Compound & Symmetry & System & Theory & Electron effective mass [mₑ] \\
\hline
Ga4Al2SbPAs4 & C2 & - & PBEsol & 0.06 \\
cadmium(II) chloride (CdCl2) & R-3m & sheet, 1L & SCAN & 0.47 \\